DFT results

| crystal | space group | case | theory | remark | transverse ordinary magnetoresistance Δρ/ρ_0 (three-axis mean, B × mean free path = 100 T·nm) [%] | transverse ordinary magnetoresistance Δρ/ρ_0 (three-axis mean, B × mean free path = 1000 T·nm) [%] | orbital magnetoresistance with field parallel to current (average of three axes, B times mean free path = 100 T nm) [%] | orbital magnetoresistance with field parallel to current (average of three axes, B times mean free path = 1000 T nm) [%] |
|---|---|---|---|---|---|---|---|---|
| CuZr4P | P4/mcc | after r2SCAN structural relaxation | r2SCAN + spin-orbit coupling + Boltzmann transport with a constant mean free path | not checked against measurements | 5.1 | 110 | 2.1 | 27 |
| AuLaSb2 | P4/nmm | after r2SCAN structural relaxation | r2SCAN + Boltzmann transport with a constant mean free path | not checked against measurements; without dispersion, so weakly bound layers or chains may lie too far apart | 1.8 | 66 | 0.87 | 12 |
| In4La3Ge | I4/mcm | after r2SCAN structural relaxation | LAK + Boltzmann transport with a constant mean free path | not checked against measurements | 6.2 | 110 | 3.6 | 40 |
| spinel Co2NiS4 | - | after r2SCAN structural relaxation | HSE06 + Boltzmann transport with a constant mean free path | not checked against measurements | 1.9 | 39 | 0.86 | 15 |